Simulation summary

compound, space group, functional, formation enthalpy [eV per atom]
Pd3Pt4, "Immm, No. 71", r2SCAN, -0.02